Calculated properties

With r2SCAN meta-GGA, we obtain for Gd2Ni3Si5 (Ibam) a volume of 15 Å³ per atom. With r2SCAN+U, we obtain for TlBaUBr6 (P-31c) a sizes of spin moments (with spin-orbit coupling, U) of 2.68 μB and a net spin moment (with spin-orbit coupling) of 2.90 μB per formula unit. Calculations on Ba3NpF10 (Cmcm) with r2SCAN+U yield a magnetic moment of 0.2 μB per atom. With r2SCAN+rVV10, we obtain for C6H10N20O6 (P-1) a mean Bader charge (C) of 1.46 e, a mean Bader charge (H) of 0.49 e, a mean Bader charge (O) of -0.54 e and a mean Bader charge (N) of -0.52 e. With r2SCAN meta-GGA, we obtain for Ca8Au2In (C2/m) a colour CIELAB (L*) of 83, a colour CIELAB (a*) of -1, a colour CIELAB (b*) of 3 and a colour CIELAB (C*) of 3. Calculations on TmNiGe2 (Cmcm) with r2SCAN meta-GGA yield a states at the Fermi level of 0.36 per eV per atom. Calculations on Mg(NO3)2·6H2O (P2_1/c) with r2SCAN+rVV10 yield a quadrupole coupling size (Mg) of 1.21 MHz and a highest NQR line (Mg) of 0.348 MHz. Calculations on Na2YMnSe4 (P2/m) with r2SCAN meta-GGA yield a formation energy of -1.5 eV per atom. With HSE06 hybrid DFT, we obtain for Rb2WF8 (Imm2) a calculated least direct gap of 5.41 eV, a calculated band gap with spin-orbit coupling of 5.39 eV and a calculated least direct gap with spin-orbit coupling of 5.39 eV. Calculations on Rb2Se2S (Cmc2_1) with r2SCAN+rVV10 yield a mean Bader basin volume (Rb) of 28.8 Å³, a mean Bader basin volume (Se) of 38.1 Å³ and a mean Bader basin volume (S) of 28.5 Å³. With r2SCAN meta-GGA, we obtain for YMg2GaGe2 (Pmc21) a states at the Fermi level of 0.39 per eV per atom. With r2SCAN meta-GGA, we obtain for MoO(P2O7) (Pnma) an energy above hull of 22 meV/atom, a cohesive energy of 5.35 eV/atom and a density of 3.44 g/cm³. Calculations on SrMg9Ir2 (I41/amd) with r2SCAN meta-GGA yield an interband ε2 (3 eV) of 8.3 and an interband ε2 (5 eV) of 3.4. With r2SCAN meta-GGA, we obtain for Ta7Nb2Pd (P-1) a mean Bader basin volume (Ta) of 17.7 Å³, a mean Bader basin volume (Nb) of 16.9 Å³ and a mean Bader basin volume (Pd) of 19.2 Å³. Calculations on Ba6Ni2In (Immm) with r2SCAN meta-GGA yield a magnetic moment of 0.2 μB per atom. Calculations on BiGaTeO6 (P312) with r2SCAN meta-GGA yield a mean Bader charge (Bi) of 2.13 e, a mean Bader charge (Ga) of 2.02 e, a mean Bader charge (Te) of 3.42 e and a mean Bader charge (O) of -1.26 e. With r2SCAN+U shifted to the HSE06 gap, we obtain for Ba5Mn5O14 (Ama2) a refractive index at 589 nm (along a) of 2.46, a refractive index at 589 nm (along b) of 2.30 and a refractive index at 589 nm (along c) of 2.38. Calculations on SrBiO2Cl (Cmcm) with r2SCAN meta-GGA yield a bulk modulus of 46 GPa. Calculations on NaAuS (Ccce) with r2SCAN shifted to the HSE06 gap yield a refractive index at long wavelengths of 2.28, an electronic permittivity of 5.21, a refractive index at 589 nm of 2.41, a birefringence at long wavelengths of 0.069, a birefringence at 589 nm of 0.097 and a Abbe number of 13. Calculations on PbTe3 (Im-3m) with r2SCAN+rVV10 yield a mean Bader charge (Pb) of 0.71 e and a mean Bader charge (Te) of -0.24 e. With r2SCAN meta-GGA, we obtain for Ta2Co2Au (P4/mbm) a volume of 15 Å³ per atom. Calculations on La3Ir4P4 (Immm) with r2SCAN meta-GGA yield an elastic constant (C11) of 228 GPa, an elastic constant (C12) of 110 GPa, an elastic constant (C13) of 101 GPa, an elastic constant (C22) of 267 GPa, an elastic constant (C23) of 99.0 GPa and an elastic constant (C33) of 242 GPa. Calculations on Y2Pt3GaAl4 (P-4m2) with r2SCAN meta-GGA yield an absorption of a small sphere in water (400 to 700 nm) of 23 μm²/μm³ and an absorption of a small sphere in water (700 to 1350 nm) of 5.2 μm²/μm³. Calculations on CaMgSi2 (Pnma) with r2SCAN meta-GGA yield a permittivity at 633 nm (ε1) of 8.2 and a permittivity at 633 nm (ε2) of 12.